Q: What does r2SCAN on r2SCAN+rVV10 geometries give for a C atom (in C4H11NSi; bonded to 2 H, N and C; one of 2 alike) of reacted SiH3(NEt2) (split into C4H11NSi (on Al and Ru) and 2 × H (on Ru)) on bare RuAl(110) (coverage 1.00 per nm²) (remark: other products may be lower)?
A: The net Bader charge of the carbon atom in the ground state is 0.32 e, the Bader charge of C with the core hole (hole charge included) is -0.76 e and the number of electrons gained by the adsorbate on core-hole formation from Bader analysis, which overestimates the charge transfer is 0.57.

Task: estimate the r²SCAN result for an interstitial phosphorus atom in AlTi (P4/mmm, tetragonal) (most favorable position, P surrounded by 4 Ti and 2 Al atoms, supplied by PH$_3$ decomposition with H$_2$ evolution) (remark: not checked against measurements; run without spin, though r2SCAN would give the crystal moments).
Answer: solution energy without ZPE correction 0.95 eV and E$_{sol}$ (with ZPE) 0.79 eV

Task: estimate the r²SCAN result for an O atom (bonded to 3 In and 1 Zn; 3.40 Å from the defect) at an O vacancy holding two H (charge +2; as one H on metal and a hydroxyl; the missing O was bonded to 2 In and 1 Zn; nearest metals Zn at 1.9 Å, In at 2.0 Å, In at 2.3 Å, In at 3.2 Å and In at 3.4 Å) in a-InZnO (In:Zn = 1:1) (remark: such values missed their lab check; a learned potential made the glass).
Answer: nuclear quadrupole coupling constant C_Q of ¹⁷O -1.37 MHz and asymmetry parameter of the nuclear quadrupole interaction 0.83

Q: What does LAK on r2SCAN geometries give for an O atom (bonded to 2 In, 1 Ga and 1 Zn at 1.92 to 2.40 Å) in amorphous In-Ga-Zn oxide (In:Ga:Zn = 5:1:6) (defect-free, quenched sample 4) (remark: such values missed their lab check; a learned potential made the glass)?
A: The nuclear quadrupole coupling constant C_Q of ¹⁷O is -2.48 MHz.